Simulation summary

GaSiO3 (P-31m, no. 162) | r2SCAN+rVV10 | shear modulus: 79 GPa | Young's modulus: 203 GPa